Simulation summary

Au2AgGa (P4/mmm) was studied in r2SCAN, where its theoretical bandgap equals 0.00 eV.
SrLaCuTe2S (Cmcm) was studied in r2SCAN+rVV10, where its average Bader volume of Sr equals 20.1 Å³, its average Bader volume of La equals 21.5 Å³, its average Bader volume of Cu equals 16.0 Å³, its average Bader volume of Te equals 40.9 Å³ and its average Bader volume of S equals 28.4 Å³.